Computed values

* B1 magnesium oxide: GGA-PBEsol mass per unit volume 3.571 g cm⁻³, mean nearest-neighbour distance 2.108 Å, a 4.216 Å, shortest Mg nearest-neighbor distance 2.108 Å [lab value: density = 3.56 g/cm³ (periclase, listed as specific gravity), a = 4.21 Å (face-centered cubic, single crystal)]
* Ti2Ni2AlSb (R3m), (0001) plane strained biaxially by +1.6%: DFT-LDA effective mass of electrons 0.89 m0
* CaCd2Sb2 (P-3m1): PET-OMAD-S (machine-learned potential) lowest q = 0 optical phonon frequency ν_opt (minus sign if imaginary) 44.82 cm^-1
* rock-salt sodium bromide: GLLB-SC directional harmonic mean hole mass ⟨1/mh*⟩⁻¹ 1.210 m0
* Cs2Pb2Cl3Br3 (P-4m2): r²SCAN effective mass of electrons 0.26 m0
* BaAl4 (I4/mmm), -4.5% (100) biaxial strain, out-of-plane dimension fixed: GGA-PBEsol DOS within ~0.2 eV of EF 0.274 states/eV per atom
* GeSi5C5Sn (Cm), strained +3.6% in shear between [100] and [010]: PET-MAD-S 1.6 (machine-learned potential) E_strained − E_unstrained 5.431 meV/atom, τ_shear 3.868 GPa
* Ba2TiRuO6 (P4/mmm), +1.5% (100) biaxial strain, out-of-plane dimension fixed: HSE (remark: doubtful) maximum local spin moment 0.086 Bohr magnetons